Computed values

VS2 [Cmce], sheet, 4 layers by rev-vdW-DF2 -> N(E) within ~0.2 eV of EF 0.567 states/eV per atom, spin polarization around the Fermi energy -34.24 %, maximum atom-resolved spin moment 0.747 Bohr magnetons
post-perovskite CaIrO3 by r2SCAN meta-GGA (remark: doubtful) -> N(E) within ~0.2 eV of EF 0.298 states/eV per atom, maximum atom-resolved spin moment 0.602 Bohr magnetons
TiRu6Al5(0 1 0) slab [Cmmm, no. 65], 12.7 Å film by HSE06 hybrid DFT -> N(E) within ~0.2 eV of EF 0.511 states/eV per atom
BaSr4Ca8(1 1 0) slab [C2/m, no. 12], 15.5 Å film by HSE12 -> N(E) within ~0.2 eV of EF 0.902 states/eV per atom